Computed values

PBEsol predicts that the (0001) surface of rhombohedral Ta5W2 [#166] (6.5 Å thick layer) has a vacuum work function of 3.75 eV.